{"compound": "α-cristobalite SiO2(101) terminated by 4.9 non-geminal single silanol groups per nm²", "system": "reaction O-Fe(iPr-amd)* + NH3 → O-Fe(NH2)* + HiPr-amd (co-reactant's ligand exchange; following O-H* + Fe(iPr-amd)2 → O-Fe(iPr-amd)* + HiPr-amd; the grafted Fe is bonded to one O and one OH of the surface; iPr-amd = N,N'-diisopropylacetamidinato), 1.63 nm² simulation cell", "method": "transition-state theory on r2SCAN+rVV10", "remark": "this method missed its lab check on barriers; the products lie above the transition state", "log10 r (r in s⁻¹ per free site), from the gas phase at 1 Torr and 200 °C": 3.7, "log10 r (r in s⁻¹ per free site), from the gas phase at 1 Torr and 300 °C": 3.4, "log10 r (r in s⁻¹ per free site), from the gas phase at 1 Torr and 400 °C": 3.3, "log₁₀ of the first-order rate constant for reaction from the adsorbed state, in s⁻¹, at 100 °C": 2.8, "log₁₀ of the first-order rate constant for reaction from the adsorbed state, in s⁻¹, at 200 °C": 4.8, "log₁₀ of the first-order rate constant for reaction from the adsorbed state, in s⁻¹, at 300 °C": 6.0}